Formula  Space group  Method  Result
tetragonal SrAg$_{12}$  No. 139  r²SCAN  number of 4d electrons per silver atom in filled states 9.9; band center ε_4d − E$_{F}$ of occupied Ag states -4.77 eV
trigonal CeMgNi$_{2}$As$_{2}$  No. 164  r²SCAN  V/N 16.8 Å3/atom
hexagonal InAlO$_{3}$  No. 194  HSE06  calculated energy gap 4.06 eV
tetragonal CaCu$_{2}$F$_{8}$  No. 97  r2SCAN shifted to the HSE06 gap  real part of the refractive index at 589 nm with the electric field perpendicular to c 1.62; refractive index for 589 nm light polarised parallel to the c-axis 1.77